Calculated properties

1. orthorhombic La4IrGe3 (lanthanum iridium germanide) (Pmm2, no. 25), 193Ir Mössbauer spectrum: r²SCAN quadrupole splitting ΔE_Q of Ir -3.34 mm/s, V_zz at the Ir nucleus -19.0 ×10²¹ V/m², asymmetry parameter of the electric field gradient at Ir 0.95
2. Sm3AuO6 (P-1), 197Au Mössbauer spectrum: r²SCAN quadrupole splitting ΔE_Q of Au 1.55 mm/s, V_zz at the Au nucleus 14.1 ×10²¹ V/m², asymmetry parameter of the electric field gradient at Au 0.47
3. hexagonal Sc-Au-Ga compound ScAuGa (P-6m2, no. 187), 197Au Mössbauer spectrum: r²SCAN quadrupole splitting ΔE_Q of Au 3.67 mm/s, V_zz at the Au nucleus 34.6 ×10²¹ V/m², asymmetry parameter of the electric field gradient at Au 0.00
4. rhombohedral Ca2IrSi (calcium iridium silicide) (R3m, no. 160), 193Ir Mössbauer spectrum: r2SCAN+rVV10 quadrupole splitting ΔE_Q of Ir 2.68 mm/s, V_zz at the Ir nucleus 17.3 ×10²¹ V/m², asymmetry parameter of the electric field gradient at Ir 0.00
5. Zr4AuAs (P4/mcc), 197Au Mössbauer spectrum: r²SCAN quadrupole splitting ΔE_Q of Au 1.23 mm/s, V_zz at the Au nucleus 11.6 ×10²¹ V/m², asymmetry parameter of the electric field gradient at Au 0.00
6. Na3IrBr6 (P21/c), 193Ir Mössbauer spectrum: r2SCAN+rVV10 quadrupole splitting ΔE_Q of Ir 0.22 mm/s, V_zz at the Ir nucleus 1.30 ×10²¹ V/m², asymmetry parameter of the electric field gradient at Ir 0.77
7. tetragonal Ti-Cr-Ir compound Ti3CrIr2 (P4/mmm, no. 123), 193Ir Mössbauer spectrum: r²SCAN quadrupole splitting ΔE_Q of Ir -1.99 mm/s, V_zz at the Ir nucleus -12.9 ×10²¹ V/m², asymmetry parameter of the electric field gradient at Ir 0.00
8. triclinic Rb2BiAuCl6 (rubidium bismuth gold chloride) (P1, no. 1), 197Au Mössbauer spectrum: r2SCAN+rVV10 quadrupole splitting ΔE_Q of Au -3.98 mm/s, V_zz at the Au nucleus -37.4 ×10²¹ V/m², asymmetry parameter of the electric field gradient at Au 0.15
9. orthorhombic La-Co-Ni-Ir compound La8CoNiIr2 (Cmmm, no. 65), 193Ir Mössbauer spectrum: r²SCAN quadrupole splitting ΔE_Q of Ir -4.24 mm/s, V_zz at the Ir nucleus -27.0 ×10²¹ V/m², asymmetry parameter of the electric field gradient at Ir 0.34
10. Cu2AuAl (P4/mmm), 197Au Mössbauer spectrum: r²SCAN quadrupole splitting ΔE_Q of Au -0.77 mm/s, V_zz at the Au nucleus -7.31 ×10²¹ V/m², asymmetry parameter of the electric field gradient at Au 0.00
11. trigonal Pt-Au compound PtAu2 (P-3m1, no. 164), 197Au Mössbauer spectrum: r²SCAN quadrupole splitting ΔE_Q of Au -0.24 mm/s, V_zz at the Au nucleus -2.28 ×10²¹ V/m², asymmetry parameter of the electric field gradient at Au 0.00
12. orthorhombic Mn-Ag-Au compound MnAg2Au (Pmm2, no. 25), 197Au Mössbauer spectrum: r²SCAN quadrupole splitting ΔE_Q of Au -0.71 mm/s, V_zz at the Au nucleus -6.63 ×10²¹ V/m², asymmetry parameter of the electric field gradient at Au 0.31
13. orthorhombic La-Au-Ga compound LaAuGa2 (Cmcm, no. 63), 197Au Mössbauer spectrum: r²SCAN quadrupole splitting ΔE_Q of Au 0.28 mm/s, V_zz at the Au nucleus 2.41 ×10²¹ V/m², asymmetry parameter of the electric field gradient at Au 0.71
14. tetragonal W-Fe-Rh-Ir compound WFeRhIr (I-4m2, no. 119), 193Ir Mössbauer spectrum: r²SCAN quadrupole splitting ΔE_Q of Ir 0.16 mm/s, V_zz at the Ir nucleus 1.01 ×10²¹ V/m², asymmetry parameter of the electric field gradient at Ir 0.00
15. orthorhombic Sc5Au2Si2 (scandium gold silicide) (Cmce, no. 64), 197Au Mössbauer spectrum: r²SCAN quadrupole splitting ΔE_Q of Au -2.66 mm/s, V_zz at the Au nucleus -24.6 ×10²¹ V/m², asymmetry parameter of the electric field gradient at Au 0.34
16. monoclinic IrMoO6 (iridium molybdenum oxide) (P21/c, no. 14), 193Ir Mössbauer spectrum: r²SCAN quadrupole splitting ΔE_Q of Ir -0.10 mm/s, V_zz at the Ir nucleus -0.63 ×10²¹ V/m², asymmetry parameter of the electric field gradient at Ir 0.49